Simulation summary

r2SCAN predicts that CuLi2Cl3 in Imm2 has an energy spacing of the two uppermost valence bands of 0.13 eV.